Calculated properties

When LaTaO4 in Cmc21, #36 (-2.4% (010) biaxial strain) is calculated with r2SCAN, the maximum first-shell bond length around oxygen is 2.073 Å and the out-of-plane strain normal to (010) is 2.607 %.
When BaSn2Te3 in P-3m1, #164 is calculated with r2SCAN, the mean atomic volume is 36.3 Å3/atom.